First-principles data

monoclinic AsRu2S2Sb (#4); hybrid DFT (HSE06); volume 17 Å³/atom
monoclinic CaO8Re2 (#12); PET-OMAD-S+D3(BJ) (machine-learned potential); volume 15 Å³/atom